1. reaction Ru(C6H6)(chd)* → Ru(chd)* + C6H6* on Al-terminated RuAl(100) precovered with 14.9 Al per nm², 1.61 nm² cell, chd: 1,3-cyclohexadiene: rev-vdW-DF2 (remark: this method missed its lab check on clean surfaces' barriers; the barrier may be too high, as the path starts above the reactants' lowest state; the layer is metastable; DFT didn't follow the whole path; the clean surface's value is doubtful) TS energy shift, covered minus clean surface, gas-referenced -0.16 eV
2. elementary step N2O* → NO* + N* on EtCp-covered Mo(110) (2.3 EtCp nm⁻²), periodic surface cell of 1.75 square nanometres: RPBE//rev-vdW-DF2 (remark: the clean surface's cell may differ in width; the clean surface's value is doubtful) TS energy shift, covered minus clean surface, gas-referenced 0.26 eV